First-principles data

tetragonal SrMg₆Al₂ in P4/mmm; r2SCAN; elastic constant C33 51.53 GPa; elastic constant C44 34.40 GPa; Poisson's ratio (Hill average) 0.256; longitudinal speed of sound in a polycrystal 5.768 km/s; transverse speed of sound in a polycrystal 3.303 km/s; elastic Debye temperature 377.5 K